Simulation summary

According to PET-OMAD-S (machine-learned potential), a neutral Ti-on-Si antisite (site 2 of 3) in Ti4Si3Ge (P2/m) (32-atom cell, from the pure elements) has a formation enthalpy of 0.47 eV.
At the GGA-PBEsol level, orthorhombic Zn<sub>3</sub>CdS<sub>3</sub>O (Amm2) (remark: doubtful: the gap is so narrow that the bands may be inverted) shows a direction-averaged hole mass m<sub>h</sub> (harmonic mean) of 0.228 m0.
According to LAK, a neutral Mg-site vacancy in orthorhombic Al<sub>3</sub>Mg (Cmmm) (simulation box of 32 atoms) has an electronic DOS in a window of about ±0.4 eV centered on the Fermi energy of 0.357 states/eV per atom.
According to GGA-PBEsol, tetragonal MnYSi (100) (P4/nmm) (9.7-Å-thick slab) has a ⟨d<sub>NN</sub>⟩ of 2.508 angstrom, a separation of the film's two opposite outermost atomic planes of 7.780 angstrom and a separation of the closest pair of atoms of 2.308 angstrom.
At the revPBE+D3(BJ) level, cubic CdAg<sub>2</sub>Li (110) (Fm-3m) (11.7-Å-thick slab) (remark: doubtful) shows an electronic DOS in a window of about ±0.2 eV centered on the Fermi energy of 0.340 states/eV per atom.
According to vdW-DF-C09, the (001) surface of HfZr4N5 (I4/m) (9.1 Å film) (remark: doubtful) has an electronic DOS in a window of about ±0.2 eV centered on the Fermi energy of 0.407 states/eV per atom.
At the GGA-PBEsol level, the (100) surface of PtNiGe (I-4m2) (3.9 Å film) shows an electronic DOS in a window of about ±0.2 eV centered on the Fermi energy of 0.668 states/eV per atom.
At the PBE+D3(BJ) level, a neutral B-site vacancy in zinc-blende BAs (simulation box of 32 atoms) (remark: doubtful: the moment doesn't fit the electron count, so bands are partly filled on this k-mesh) shows a total magnetic moment per cell of 1.667 μ_B and a maximum atom-resolved spin moment of 0.118 μ_B.
At the MACE-MPA-0 (machine-learned potential) level, an Ag atom occupying a Mg lattice site (site 1 of 2) in hexagonal MgS (P6<sub>3</sub>mc) (1 of 16 replaced) shows a substitution energy E<sub>sub</sub> of 3.24 eV.
According to r2SCAN meta-GGA, neutral antisite Sn on the Ge sublattice in monoclinic SnGe<sub>2</sub>SiO<sub>8</sub> (C2/m) (relative to the pure elements, supercell of 36 atoms) has a formation enthalpy of 0.33 eV.
At the r2SCAN meta-GGA level, hexagonal MoHfN<sub>2</sub> (11-20) (P-6m2) (5.4-Å-thick slab) shows a ⟨d<sub>NN</sub>⟩ of 2.102 angstrom, a separation of the film's two opposite outermost atomic planes of 4.406 angstrom and a separation of the closest pair of atoms of 2.007 angstrom.
According to GFN1-xTB (tight binding), tetragonal AgCuBr<sub>2</sub> (P-4m2) has a V/N of 27.8 Å³ per atom.
At the vdW-DF-C09 level, hexagonal GaBa<sub>3</sub>N<sub>3</sub> (0001) (P6<sub>3</sub>/m) (14.2-Å-thick slab) shows an ionisation energy of 2.31 eV.
At the vdW-DF-cx level, InN (11-20) (3.5-Å-thick slab) shows an ionisation energy of 5.43 eV.
According to r2SCAN meta-GGA, monoclinic Ga<sub>2</sub>InAl<sub>5</sub>P<sub>2</sub>As<sub>6</sub> (Pm) has a direction-averaged hole mass m<sub>h</sub> (harmonic mean) of 0.348 m0.
According to HSE06 hybrid DFT, rhombohedral TiKSe<sub>2</sub> (R3m) has a maximum atom-resolved spin moment of 0.878 μ_B.
According to PBE0@PBE, a 2D slab of tetragonal SnPbO<sub>2</sub> (P4/nmm) (3L) has a calculated min. direct gap of 3.047 eV.
At the MACE-MPA-0+D3(BJ) (machine-learned potential) level, a 2D slab of monoclinic H<sub>4</sub>CdZnO<sub>4</sub> (P2/m) (2L) shows a cleavage energy E<sub>cl</sub> of 0.42 J/m^2.
According to vdW-DF-C09, the (001) surface of FeTi2S4 (C2/m) (10.1 Å film) (remark: doubtful: it includes the strain energy of another functional's geometry) has an E<sub>surf</sub> of 1.99 J/m^2.
According to PBE+D3(BJ), a Cl atom occupying a S lattice site (next to 3 W) in hexagonal WNbS<sub>4</sub> (P-6m2) (1 of 16 replaced) has a substitution energy E<sub>sub</sub> of 0.83 eV.
When bulk BiTlS2 (R-3m) is measured, the band gap is 0.4 eV. According to GGA-PBEsol, rhombohedral BiTlS<sub>2</sub> (11-20) (R-3m) (6.1-Å-thick slab) has a calculated band-gap energy of 0.00 eV.
According to GGA-PBEsol, orthorhombic Ru<sub>2</sub>Si (100) (Pnma) (10.5-Å-thick slab) has an E<sub>surf</sub> of 2.86 J/m^2.
According to GGA-PBE, hexagonal CuAl (11-20) (P-6m2) (5.6-Å-thick slab) has an electronic DOS in a window of about ±0.2 eV centered on the Fermi energy of 0.431 states/eV per atom.
As measured, bulk AlN (wurtzite, P63mc) has a band gap of 6.2 eV (300 K, direct). At the GGA-PBEsol level, AlN (11-20) (9.4-Å-thick slab) shows a calculated min. direct gap of 2.901 eV.
According to DFT-LDA, a neutral Ni-site vacancy in tetragonal Co<sub>2</sub>NiS<sub>4</sub> (I4<sub>1</sub>/amd) (simulation box of 28 atoms) has an electronic DOS in a window of about ±0.4 eV centered on the Fermi energy of 0.582 states/eV per atom.
At the r2SCAN+D3(BJ) level, a 2D slab of orthorhombic Au<sub>2</sub>SO<sub>4</sub> (Fddd) (4L) shows an ionisation energy of 5.75 eV.
According to PBE0, monoclinic Sn<sub>4</sub>Ge<sub>3</sub>Si<sub>5</sub> (Cm) (remark: doubtful) has a calculated ε(lowest unoccupied) − ε(highest occupied) of 1.342 eV.
At the DFT-LDA level, tetragonal FeNaAs (P4/nmm) shows an electronic DOS in a window of about ±0.4 eV centered on the Fermi energy of 0.546 states/eV per atom.
At the GGA-PBEsol level, trigonal Si<sub>3</sub>CSn<sub>2</sub> (P3m1) shows an electronic DOS in a window of about ±0.4 eV centered on the Fermi energy of 0.157 states/eV per atom.
According to GGA-PBEsol, rhombohedral Ru<sub>2</sub>N (R-3m) has an electronic DOS in a window of about ±0.2 eV centered on the Fermi energy of 1.008 states/eV per atom and a ⟨v<sub>F</sub>⟩ of 4.613 10⁵ m/s.
At the rVV10 level, a neutral Se-site vacancy in hexagonal WSeTe (P6<sub>3</sub>mc) (simulation box of 24 atoms) shows a mean outward NN displacement Δr around the defect of -0.128 angstrom and a largest displacement of a host atom of 0.157 angstrom.
At the r2SCAN meta-GGA level, the (10-10) surface of NiAs-type SnCu (P63/mmc) (14.3 Å film) shows an electron work function of 4.44 eV.